Simulation summary

r2SCAN meta-GGA run on Hf2ZrInC in #123 finished: ρλ along the worst axis = 19.7 ×10⁻¹⁶ Ω m²
r2SCAN+rVV10 run on TlAgBiBr6 in #163 finished: ρλ along the worst axis = 55.1 ×10⁻¹⁶ Ω m²
r2SCAN meta-GGA run on Ni2ZnIn2 in Immm finished: ρλ along the worst axis = 15.7 ×10⁻¹⁶ Ω m²
r2SCAN meta-GGA run on Ca2MgSn2 in #127 finished: ρλ along the worst axis = 40.8 ×10⁻¹⁶ Ω m², spin polarization of the current = 17 %
r2SCAN meta-GGA run on VNi6 in #166 finished: ρλ along the worst axis = 13.3 ×10⁻¹⁶ Ω m²
r2SCAN meta-GGA run on Zr2CoZn in #38 finished: ρλ along the worst axis = 26.5 ×10⁻¹⁶ Ω m²
r2SCAN meta-GGA run on Hf3Mn2Si4 in #12 finished: ρλ along the worst axis = 40.4 ×10⁻¹⁶ Ω m²
r2SCAN meta-GGA run on BaPt2P2 in #139 finished: ρλ along the worst axis = 18.8 ×10⁻¹⁶ Ω m²
r2SCAN meta-GGA run on Ba3Au2In3 in #63 finished: ρλ along the worst axis = 33.1 ×10⁻¹⁶ Ω m²
r2SCAN meta-GGA run on ZrRuGa in #189 finished: ρλ along the worst axis = 16.5 ×10⁻¹⁶ Ω m²
r2SCAN meta-GGA run on Ni8Pt3Ga in Cm finished: ρλ along the worst axis = 15.0 ×10⁻¹⁶ Ω m², spin polarization of the current = 46 %
r2SCAN meta-GGA run on Sc3CuZn2 in #123 finished: ρλ along the worst axis = 13.1 ×10⁻¹⁶ Ω m²
r2SCAN meta-GGA run on MgAg14In in #38 finished: ρλ along the worst axis = 12.2 ×10⁻¹⁶ Ω m²
r2SCAN meta-GGA run on La2Mg6Si3 in #189 finished: ρλ along the worst axis = 110 ×10⁻¹⁶ Ω m²
r2SCAN meta-GGA run on SrCaNi4Sn2 in #187 finished: ρλ along the worst axis = 49.8 ×10⁻¹⁶ Ω m²
r2SCAN meta-GGA run on CaMnAl11 in #12 finished: ρλ along the worst axis = 30.0 ×10⁻¹⁶ Ω m²
r2SCAN meta-GGA run on Ba3MgGa3 in #194 finished: ρλ along the worst axis = 70.6 ×10⁻¹⁶ Ω m², spin polarization of the current = -21 %
r2SCAN meta-GGA run on AgInSn3 in #12 finished: ρλ along the worst axis = 14.9 ×10⁻¹⁶ Ω m²
r2SCAN meta-GGA run on Zr2S3 in #148 finished: ρλ along the worst axis = 92.7 ×10⁻¹⁶ Ω m²
r2SCAN meta-GGA run on BaAuZn in #12 finished: ρλ along the worst axis = 31.9 ×10⁻¹⁶ Ω m²
r2SCAN meta-GGA run on Ag9GaAl2 in #123 finished: ρλ along the worst axis = 9.90 ×10⁻¹⁶ Ω m²
r2SCAN meta-GGA run on Pd5CdP in #123 finished: ρλ along the worst axis = 17.9 ×10⁻¹⁶ Ω m²
r2SCAN meta-GGA run on Zr3SnP in #63 finished: ρλ along the worst axis = 30.5 ×10⁻¹⁶ Ω m²
r2SCAN meta-GGA run on Ag7Al3 in #6 finished: ρλ along the worst axis = 14.8 ×10⁻¹⁶ Ω m²
r2SCAN meta-GGA run on Ti4Mo in I4/m finished: ρλ along the worst axis = 13.3 ×10⁻¹⁶ Ω m²
r2SCAN meta-GGA run on Sr3Pt2P4 in #12 finished: ρλ along the worst axis = 64.0 ×10⁻¹⁶ Ω m²
r2SCAN meta-GGA run on Sc5Mg4Rh in #123 finished: ρλ along the worst axis = 15.9 ×10⁻¹⁶ Ω m², spin polarization of the current = -2 %
r2SCAN meta-GGA run on Sr2RhIr3Sn4 in #115 finished: ρλ along the worst axis = 68.4 ×10⁻¹⁶ Ω m²
r2SCAN meta-GGA run on BaAl2Si2 in #139 finished: ρλ along the worst axis = 41.4 ×10⁻¹⁶ Ω m²
r2SCAN meta-GGA run on La2Co3IrAs4 in #115 finished: ρλ along the worst axis = 38.4 ×10⁻¹⁶ Ω m²
r2SCAN meta-GGA run on HfTaC2 in #166 finished: ρλ along the worst axis = 10.6 ×10⁻¹⁶ Ω m²
r2SCAN meta-GGA run on Ru2AlSn in #123 finished: ρλ along the worst axis = 13.0 ×10⁻¹⁶ Ω m²